According to LAK on r²SCAN geometries, an O atom (bonded to 2 In and 2 Zn; 3.45 Å from the defect) at an O vacancy (charge 0; the missing O was bonded to 1 In, 1 Ga and 2 Zn; nearest metals Ga at 1.7 Å, Zn at 1.8 Å, Zn at 1.9 Å, In at 2.6 Å and Ga at 3.3 Å) in amorphous In-Ga-Zn oxide (In:Ga:Zn = 3:1:2) (remark: such values missed their lab check; a learned potential made the glass) has a C_Q(¹⁷O) of 1.34 MHz.

At the RPBE//rev-vdW-DF2 level, the dissociation of adsorbed BCl into adsorbed B and Cl on Ru(0001) shows an activation barrier relative to the adsorbed reactant of 0.89 eV.

At the r²SCAN+rVV10 level, the reaction O-Hf(NEt2)3* + H2O → O-Hf(NEt2)2(OH)* + HNEt2 (co-reactant's ligand exchange; following O-H* + Hf(NEt2)4 → O-Hf(NEt2)3* + HNEt2; the grafted Hf is bonded to two O of the surface) on m-HfO₂(1̄11) surface with mixed hydroxylation, 2.3 bridging and 2.3 terminal OH per nm² (1.31 nm² cell) (remark: not checked against measurements; includes a rearrangement after desorption) shows an energy needed to release the adsorbed product into the gas phase of -0.76 eV.

According to r²SCAN-D4//ωB97X-D3(BJ), gaseous NFCl (name: chlorofluoronitrogen) (remark: not checked against measurements) has an ionisation energy (vertical) of 10.93 eV, an adiabatic ionisation potential (AIP) of 10.77 eV and an E(neutral) − E(anion) with both at the neutral equilibrium geometry of 0.86 eV.